Calculated properties

compound & symmetry & theory & remark & formation energy [eV per atom] \\
\hline
Ba2TaOsO6 & P4/mmm & MACE-MPA-0 (machine-learned potential) & - & -2.47 \\
KScHf$_{2}$O$_{6}$ & Amm2, orthorhombic & DFT-r2SCAN & - & -3.45 \\
GaAlNP & P3m1, trigonal & DFT (LDA) & - & -0.60 \\
TiPtSi$_{2}$ & Pmmm, orthorhombic & PET-OMat-S (machine-learned potential) & doubtful: it relaxed to a cell whose proportions differ from the given one's by over 8% & -0.57 \\
Ga5PAs4 & R3m & DFT (LDA) & doubtful: it includes the strain energy of another functional's geometry & -0.34 \\
Mg$_{2}$GeO$_{4}$ (magnesium orthogermanate) & P$\bar{3}$m1, trigonal & DFT-r2SCAN & - & -2.50 \\
In$_{2}$AlGaTe$_{6}$ & P1, triclinic & MACE-MPA-0 (machine-learned potential) & - & -0.37 \\
Ga$_{3}$Al$_{3}$N$_{5}$Sb & Cm, monoclinic & PET-OMAD-S (machine-learned potential) & - & -0.56 \\